Simulation summary

crystal; symmetry; method; remark; ΔE_mix vs. P21/m HfSe3 and P21/m ZrSe3 [meV atom⁻¹]
HfZrSe6; P-1; HSE06+D3; -; 0.473
Zr3HfSe12; #8; PET-MAD-S 1.6 (machine-learned potential); doubtful: it includes the strain energy of another functional's geometry; -1.105
ZrHf3Se12; #8; PET-MAD-S 1.6 (machine-learned potential); doubtful: it includes the strain energy of another functional's geometry; -1.053